[HSEsol] Pb4SnSe2Te3 in I4mm, (100) surface, 6.7 Å film: E_vac − E_CBM = 4.05 eV
[PBEsol] (010)-oriented ordered Cd0.75Hg0.25S surface in Pmn2_1, 14.3 Å film: E_vac − E_CBM = 4.83 eV
[HSE06+D3(BJ)] Mo3S2Se4 in Cm, sheet, 1 layer (remark: doubtful): E_vac − E_CBM = 3.70 eV
[r2SCAN] (11-20)-oriented Ge6SiC surface in R3m, 7.6 Å film: E_vac − E_CBM = 4.64 eV